Q: What does r2SCAN+rVV10 give for Ba4(Se2)(HF2)2F4 in P-1?
A: The V/N is 19.0 Å³/atom.